* LaLuP2 (space group R-3m, rhombohedral): DFT-r2SCAN density of states within about 0.2 eV of the Fermi level 0.070 states/eV per atom
* InNOZn (space group Pmc21, orthorhombic): PBEsol+U+D4 volume 13.5 Å³ per atom